formula & symmetry & system & theory & result \\
\hline
CePd2In & Fm-3m & - & optPBE-vdW & magnetization M 0.17 Bohr magnetons per atom \\
In3Ga3NSb5 & Pmm2 & - & TPSS & electronic density of states near the Fermi level (within about 0.4 eV) 0.450 states/eV per atom \\
NiAs-type scandium monotelluride & P6$_3$/mmc & uniaxial strain ε = -0.8% along [11$\bar{2}$0] & DFT-r2SCAN & volume per atom 25.7 Å³/atom \\
BiCo2F9 & P321 & - & DFT-r2SCAN & E$_{form}$ -2.22 eV/atom \\